Calculated properties

We ran DFT-r2SCAN on NaSrCa2Nb4O12 (Pm) and found that its polarization contrast in reflectance at 633 nm is 34 points, its average interband ε_2 from 800 to 2500 nm is 1.3, its average C_abs/V of a small sphere in water (λ = 700–1350 nm) is 44.1 μm² per μm³ and its average C_abs/V of a small sphere in water (λ = 400–700 nm) is 4.9 μm² per μm³.
When Cs8Rb9O4 (P-3) (wavelength: 633, thickness: 10) is calculated with DFT-r2SCAN, the polarization contrast in reflectance at 633 nm is 22 points.
We ran DFT-r2SCAN on Zn2Ga4O7F (R3m) and found that its polarization contrast in reflectance at 633 nm is 3 points, its average interband ε_2 from 800 to 2500 nm is 0.6, its average C_abs/V of a small sphere in water (λ = 700–1350 nm) is 42.7 μm² per μm³ and its average C_abs/V of a small sphere in water (λ = 400–700 nm) is 2.4 μm² per μm³.
We ran DFT-r2SCAN on YAlO (P4/nmm) and found that its polarization contrast in reflectance at 633 nm is 65 points and its redness minus yellowness (a* − b*) is -2.0.
When Y2Hg9Ge4F24 (P-3) is calculated with r²SCAN+D4, the polarization contrast in reflectance at 633 nm is 20 points.
We ran DFT-r2SCAN on HgInO2 (R-3m) and found that its polarization contrast in reflectance at 633 nm is 16 points and its redness minus yellowness (a* − b*) is 9.0.
We ran r²SCAN+rVV10 on In3GeO6 (Ia-3) and found that its polarization contrast in reflectance at 633 nm is 0 points, its average interband ε_2 from 800 to 2500 nm is 1.0, its average C_abs/V of a small sphere in water (λ = 700–1350 nm) is 38.4 μm² per μm³ and its average C_abs/V of a small sphere in water (λ = 400–700 nm) is 3.7 μm² per μm³.
We ran DFT-r2SCAN on Ti3Nb3W2O16 (C2) and found that its polarization contrast in reflectance at 633 nm is 9 points.
When RbBa3Ca12Nb16O48 (Fm-3) (wavelength: 633, thickness: 10) is calculated with DFT-r2SCAN, the polarization contrast in reflectance at 633 nm is 0 points and the redness minus yellowness (a* − b*) is 45.
When SrBiTi2O6 (Fm-3m) is calculated with DFT-r2SCAN, the polarization contrast in reflectance at 633 nm is 0 points, the average interband ε_2 from 800 to 2500 nm is 3.9, the average C_abs/V of a small sphere in water (λ = 700–1350 nm) is 28.8 μm² per μm³ and the average C_abs/V of a small sphere in water (λ = 400–700 nm) is 4.7 μm² per μm³.
We ran r²SCAN+rVV10 on Sr2BiF2 (I4/mmm) and found that its polarization contrast in reflectance at 633 nm is 74 points, its average interband ε_2 from 800 to 2500 nm is 0.1, its average C_abs/V of a small sphere in water (λ = 700–1350 nm) is 2.9 μm² per μm³ and its average C_abs/V of a small sphere in water (λ = 400–700 nm) is 38.1 μm² per μm³.
We ran DFT-r2SCAN on LiHfS2 (Fd-3m) and found that its polarization contrast in reflectance at 633 nm is 0 points, its average interband ε_2 from 800 to 2500 nm is 8.0, its average C_abs/V of a small sphere in water (λ = 700–1350 nm) is 28.7 μm² per μm³ and its average C_abs/V of a small sphere in water (λ = 400–700 nm) is 7.6 μm² per μm³.
We ran r²SCAN+rVV10 on ZrN (P6_3/mmc) and found that its polarization contrast in reflectance at 633 nm is 15 points.
We ran DFT-r2SCAN on RaNbO3 (P6_3/mmc) and found that its polarization contrast in reflectance at 633 nm is 9 points.
When rock-salt ThN (Fm-3m) (wavelength: 633, thickness: 10) is calculated with DFT-r2SCAN, the polarization contrast in reflectance at 633 nm is 0 points.
When Ca4YO5 (I4/m) is calculated with DFT-r2SCAN, the polarization contrast in reflectance at 633 nm is 27 points, the average interband ε_2 from 800 to 2500 nm is 0.5, the average C_abs/V of a small sphere in water (λ = 700–1350 nm) is 50.2 μm² per μm³ and the average C_abs/V of a small sphere in water (λ = 400–700 nm) is 3.3 μm² per μm³.